Computed values

formula & symmetry & case & theory & remark & Fermi-contact hyperfine coupling a for silicon-29 [MHz] & A$_{dip}$(²⁹Si) (A∥ = A$_{iso}$ + 2A_dip) [MHz] \\
\hline
3C-SiC & F-43m, #216 & Mn$_{\mathrm{Si}}$, 3C polytype, charge 0, spin 3/2, about Cs symmetry, nucleus: Si with 4 C at 1.88 to 1.89 Å, 3.09 Å from the atom with the most spin, mean of 2 alike, the higher in isotropic coupling's size of 2 such & r2SCAN on HSE06 geometries & the isotropic part lacks core polarization & -12.6 & -0.83 \\